diamond-cubic germanium [Fd-3m], S–O defect pair (S$_{\mathrm{Ge}}$–O$_{\mathrm{i}}$), Cs-symmetric defect with net charge +1, using measured cell parameters / RPBE (remark: the cell may be too small) / mean O–Ge distance over 2 neighbors of the defect O atom in a 64-site cell with one k-point: 1.793 Å / mean S–Ge distance over 2 neighbors of the defect S atom in a 64-site cell with one k-point: 2.407 Å